DFT results

Q: What does r²SCAN give for ordered O-for-Ge substitution (1 per 16 Ge sites) in Ge [Fd-3m] (Ge15O, Imm2, net charge 0, tensile axis [111], other σ_ij = 0) (remark: the cell distorts with no load, and only one orientation of that was followed)?
A: The deformation energy ΔE at 15% strain in tension is 140.9 meV atom⁻¹, the deformation energy ΔE at 17.5% strain in tension is 179.7 meV atom⁻¹, the deformation energy ΔE at 20% strain in tension is 218.7 meV atom⁻¹ and the deformation energy ΔE at 22.5% strain in tension is 255.8 meV atom⁻¹.

Q: What does r²SCAN give for Ag3Sn [Pmmn] (D0a with b < c < a, tensile loading in the [001] direction, remaining five stress components at zero)?
A: The deformation energy ΔE at 1% strain in tension is 0.4 meV atom⁻¹, the deformation energy ΔE at 2.5% strain in tension is 2.2 meV atom⁻¹, the deformation energy ΔE at 5% strain in tension is 8.1 meV atom⁻¹, the deformation energy ΔE at 7.5% strain in tension is 16.7 meV atom⁻¹, the deformation energy ΔE at 10% strain in tension is 26.8 meV atom⁻¹ and the deformation energy ΔE at 12.5% strain in tension is 38.8 meV atom⁻¹.

Task: estimate the r²SCAN result for ZrC [Fm-3m] (in shear on (111) along [11-2], other stresses relaxed) (remark: past the first instability in r2SCAN).
Answer: strain energy at 17.5% shear strain 219.6 meV atom⁻¹, strain energy at 21% shear strain 311.4 meV atom⁻¹, strain energy at 24.5% shear strain 415.7 meV atom⁻¹, strain energy at 28% shear strain 530.5 meV atom⁻¹, strain energy at 31.5% shear strain 654.1 meV atom⁻¹ and strain energy at 35% shear strain 784.5 meV atom⁻¹

Q: What does r²SCAN give for ordered Te-for-Si substitution (1 per 16 Si sites) in Si [Fd-3m] (R3m Si15Te cell, zero net charge, (111)[11-2] shear deformation with all other strains free to relax) (remark: the structure may change to another form before the highest stress; the cell distorts with no load, and only one orientation of that was followed; a metastable form, as the cell has a lower one with no load)?
A: The strain energy at 10.5% shear strain is 22.2 meV atom⁻¹, the strain energy at 14% shear strain is 35.6 meV atom⁻¹, the strain energy at 17.5% shear strain is 52.0 meV atom⁻¹, the strain energy at 21% shear strain is 71.3 meV atom⁻¹, the strain energy at 24.5% shear strain is 94.2 meV atom⁻¹ and the strain energy at 28% shear strain is 120.8 meV atom⁻¹.

Q: What does r²SCAN give for MgAl2O4 [Fd-3m] (spinel structure, uniaxial tension along [110], other stresses relaxed)?
A: The deformation energy ΔE at 1% strain in tension is 0.8 meV atom⁻¹, the deformation energy ΔE at 2.5% strain in tension is 5.0 meV atom⁻¹, the deformation energy ΔE at 5% strain in tension is 18.9 meV atom⁻¹, the deformation energy ΔE at 7.5% strain in tension is 40.1 meV atom⁻¹, the deformation energy ΔE at 10% strain in tension is 66.8 meV atom⁻¹ and the deformation energy ΔE at 12.5% strain in tension is 97.1 meV atom⁻¹.

Q: What does PBEsol give for Co [P63/mmc] (tensile loading in the [10-11] direction, uniaxial stress state)?
A: The deformation energy ΔE at 1% strain in tension is 1.0 meV atom⁻¹, the deformation energy ΔE at 2.5% strain in tension is 5.9 meV atom⁻¹, the deformation energy ΔE at 5% strain in tension is 22.5 meV atom⁻¹, the deformation energy ΔE at 6.2% strain in tension is 34.1 meV atom⁻¹, the deformation energy ΔE at 7.5% strain in tension is 47.4 meV atom⁻¹ and the deformation energy ΔE at 8.1% strain in tension is 54.2 meV atom⁻¹.

Q: What does r²SCAN give for GaN [F-43m] ((111)[1-10] shear loading, all other σ_ij = 0)?
A: The strain energy at 38.5% shear strain is 334.2 meV atom⁻¹ and the strain energy at 42% shear strain is 378.3 meV atom⁻¹.

Task: estimate the r²SCAN result for RuSi [Pm-3m] (under uniaxial strain perpendicular to (100), in-plane lattice parameters fixed) (remark: run without spin, though a magnetic state lies lower at the highest stress).
Answer: deformation energy ΔE at 1.2% strain in tension 2.9 meV atom⁻¹, deformation energy ΔE at 3% strain in tension 17.3 meV atom⁻¹, deformation energy ΔE at 6% strain in tension 64.7 meV atom⁻¹ and deformation energy ΔE at 9% strain in tension 135.1 meV atom⁻¹

Task: estimate the r²SCAN result for ordered Zr-for-W substitution (1 per 16 W sites) in W [Im-3m] (charge-neutral W15Zr cell with Pm-3m symmetry, uniaxial tensile loading along [100], all other stress components relaxed to zero).
Answer: deformation energy ΔE at 1% strain in tension 2.1 meV atom⁻¹, deformation energy ΔE at 2.5% strain in tension 12.8 meV atom⁻¹, deformation energy ΔE at 5% strain in tension 47.5 meV atom⁻¹, deformation energy ΔE at 7.5% strain in tension 97.7 meV atom⁻¹, deformation energy ΔE at 10% strain in tension 159.0 meV atom⁻¹ and deformation energy ΔE at 12.5% strain in tension 227.0 meV atom⁻¹

Q: What does r²SCAN give for CoSi [P213] (B20 structure, relaxed shear on (001) along [100])?
A: The strain energy at 18.6% shear strain is 134.6 meV atom⁻¹, the strain energy at 19.2% shear strain is 141.6 meV atom⁻¹, the strain energy at 20.1% shear strain is 151.6 meV atom⁻¹ and the strain energy at 21% shear strain is 160.6 meV atom⁻¹.

Q: What does r²SCAN give for ordered Cd-for-Mo substitution (1 per 16 Mo sites) in Mo [Im-3m] (charge-neutral Mo15Cd cell with Pm-3m symmetry, uniaxial tensile loading along [100], all other stress components relaxed to zero)?
A: The deformation energy ΔE at 12.5% strain in tension is 177.2 meV atom⁻¹, the deformation energy ΔE at 13.8% strain in tension is 203.5 meV atom⁻¹ and the deformation energy ΔE at 15% strain in tension is 228.9 meV atom⁻¹.

Q: What does r²SCAN give for PdSi [Pnma] (MnP-type structure, axes b < a < c, in shear on (001) along [010], other stresses relaxed) (remark: the structure may change to another form before the highest stress; past the first instability in r2SCAN)?
A: The strain energy at 31.5% shear strain is 193.7 meV atom⁻¹.

Q: What does r²SCAN give for GaSb [F-43m] (in biaxial tension in (100), equal strains in the plane, free along its normal)?
A: The strain energy at 0.8% biaxial strain is 1.0 meV atom⁻¹, the strain energy at 2% biaxial strain is 6.2 meV atom⁻¹, the strain energy at 4% biaxial strain is 23.8 meV atom⁻¹, the strain energy at 6% biaxial strain is 50.9 meV atom⁻¹, the strain energy at 8% biaxial strain is 85.9 meV atom⁻¹ and the strain energy at 10% biaxial strain is 127.2 meV atom⁻¹.

Q: What does r²SCAN give for VC [Fm-3m] (in tension along [111], other stresses relaxed) (remark: run without spin, though a magnetic state lies lower at the highest stress; past the first instability in r2SCAN)?
A: The deformation energy ΔE at 25% strain in tension is 652.8 meV atom⁻¹, the deformation energy ΔE at 27.5% strain in tension is 754.9 meV atom⁻¹, the deformation energy ΔE at 30% strain in tension is 858.5 meV atom⁻¹, the deformation energy ΔE at 32.5% strain in tension is 962.3 meV atom⁻¹, the deformation energy ΔE at 35% strain in tension is 1065.5 meV atom⁻¹ and the deformation energy ΔE at 37.5% strain in tension is 1165.9 meV atom⁻¹.

Task: estimate the PBEsol result for Ni [Fm-3m] ((111)[1-10] shear loading, all other σ_ij = 0).
Answer: strain energy at 1.4% shear strain 0.5 meV atom⁻¹, strain energy at 3.5% shear strain 3.4 meV atom⁻¹, strain energy at 7% shear strain 12.8 meV atom⁻¹, strain energy at 10.5% shear strain 26.7 meV atom⁻¹, strain energy at 12.2% shear strain 34.7 meV atom⁻¹ and strain energy at 14% shear strain 43.0 meV atom⁻¹

Q: What does r²SCAN give for Ru [Fm-3m] (under uniaxial strain perpendicular to (110), in-plane lattice parameters fixed) (remark: run without spin, though a magnetic state lies lower at the highest stress; past the first instability in r2SCAN)?
A: The deformation energy ΔE at 24% strain in tension is 794.8 meV atom⁻¹ and the deformation energy ΔE at 27% strain in tension is 928.7 meV atom⁻¹.